{"formula": "ScZr2Sb", "sg": "P42/mmc", "case": "(001) surface", "xc": "DFT-PBEsol", "surface energy σ [J/m^2]": 1.44}